First-principles data

BaO₆ in #12
functional: r²SCAN+rVV10
density: 3.79 g/cm3
cohesive energy Ec: 3.60 eV per atom

GeSi₇ in #51
functional: r2SCAN
formation energy per atom: 0.00 eV per atom